{"compound": "hydroxylated α-Al2O3(0001), with 15.3 bridging OH per nm²", "system": "reaction O-H* + AlMe2(OiPr) → O-AlMe2* + iPrOH (first ligand exchange), lateral cell size 1.37 nm²", "method": "HSE06-D3(BJ)//r2SCAN+rVV10", "remark": "r2SCAN+rVV10 missed its lab check on barriers", "activation barrier (from the adsorbed state) [eV]": 0.63, "transition-state energy (relative to the separated reactants) [eV]": -1.70, "reverse barrier (from the adsorbed products) [eV]": 0.39, "overall barrier (largest rise from any state to a later one, desorption included) [eV]": 1.52}
{"compound": "H-covered InP(001)-2×2", "system": "reaction AsH3(g) + H* → AsH2* + H2(g) (exchange with a surface group; the molecule's H atom bonds to the surface group's H atom, and the rest of the molecule stays on the surface) at a surface P atom, one H on each dimer, 1.39 nm² cell", "method": "rev-vdW-DF2//r2SCAN+rVV10", "remark": "not checked against measurements", "activation barrier (from the adsorbed state) [eV]": 1.29, "transition-state energy (relative to the separated reactants) [eV]": 0.99, "reverse barrier (from the adsorbed products) [eV]": 0.81, "overall barrier (largest rise from any state to a later one, desorption included) [eV]": 1.29}
{"compound": "HfF₄(100) carrying one additional HfF₄ formula unit", "system": "ligand transfer F* + SiHCl(CH3)2 → Cl* + SiHF(CH3)2, which hands Cl to the added Hf atom (originally bonded to 6 F), A = 1.52 nm² per surface cell", "method": "HSE06-D3(BJ)//r2SCAN+rVV10", "remark": "r2SCAN+rVV10 missed its lab check on barriers", "activation barrier (from the adsorbed state) [eV]": 0.80, "transition-state energy (relative to the separated reactants) [eV]": 0.00, "reverse barrier (from the adsorbed products) [eV]": 0.92, "overall barrier (largest rise from any state to a later one, desorption included) [eV]": 0.80}
{"compound": "amorphous Si₃N₄, surface groups: 4.3 NH₂/nm² + 4.3 NH/nm²", "system": "reaction C5H7O2* + H2O → Hacac + OH* at a full inhibitor layer of acetylacetone (enol) (bound by Hacac + NH2* → C5H7O2* + NH3; 3.4 per nm²), slab cell with a surface area of 1.16 nm²", "method": "ωB97M-V//r2SCAN+rVV10", "remark": "r2SCAN+rVV10 missed its lab check on layers' densities and losses; a higher saddle may lie on the way; its edge-sharing tetrahedra may be unusually reactive; one patch of a glass that a learned potential made; the slab has a lower form", "activation barrier (from the adsorbed state) [eV]": 1.09, "transition-state energy (relative to the separated reactants) [eV]": 0.76}
{"compound": "fluorinated monoclinic ZrO2(-111), with 18.0 F per nm²", "system": "etch step *ZrF4 + *O + HF(g) + H2O(g) → *ZrF4-F + *O-H + H2O(g) (HF splitting its H-F bond over ZrF4 and O, with H2O as the proton's relay), at a site with one Zr that starts bonded to O at 1.97, O at 1.99, O at 2.24, F at 2.02, F at 2.07, F at 2.16 and F at 2.36 Å, 1.33 nm² cell", "method": "RPBE//r2SCAN+rVV10", "remark": "not checked against measurements; a barrierless path may exist; a better way to the gas may need less; a higher saddle may lie on the way; no saddle was found; the surface is metastable, as it has a lower form", "activation barrier (from the start of the path) [eV]": 1.93}
{"compound": "bare TiN(100) slab", "system": "reaction RuCp2 → C10H9Ru* + H* (by C-H scission, with the H going to the surface's N; RuCp2 = bis(cyclopentadienyl)ruthenium) at a full inhibitor layer of bis(dimethylamino)dimethylsilane (bound by SiMe2(NMe2)2 → SiC4H12N* + C2H6N*; 1.1 per nm²), slab cell with a surface area of 1.78 nm²", "method": "rev-vdW-DF2//r2SCAN+rVV10", "remark": "not checked against measurements; its electronic state is in doubt", "activation barrier (from the adsorbed state) [eV]": 1.64}
{"compound": "glassy HfAl₂O₅", "system": "reaction Al-O + NH3 → Al-NH2 + H-O of one molecule with one Al-O bond, single 1.8 Å bond picked for low TS energy, attacked Al 4-fold coordinated by O, leaving O 3-fold coordinated by Al with its other bonds at 120° and 131° to this one", "method": "r2SCAN+rVV10", "remark": "barely checked against measurements; a learned potential made the glass; other bonds change too; probably about 0.2 eV too low, to judge by coupled cluster on molecules; the search is unsure in glasses with a metal; includes the molecule's move from another atom, where it may react more easily", "activation barrier (from the molecule's lowest state beside the bond) [eV]": 0.32}
{"compound": "a-WO₃ with 4.1 OH/nm² (W native oxide model)", "system": "reaction Mo(NtBu)2(NMe2)2 → Mo(NtBu)2(NMe2)* + NMe2* (Mo(NtBu)2(NMe2)2 = bis(tert-butylimido)bis(dimethylamido)molybdenum), slab cell with a surface area of 1.46 nm²", "method": "optB88-vdW//r2SCAN+rVV10", "remark": "r2SCAN+rVV10 missed its lab check on barriers; a lower path may exist; one patch of a glass that a learned potential made", "activation barrier (from the adsorbed state) [eV]": 0.42, "transition-state energy (relative to the separated reactants) [eV]": -1.27}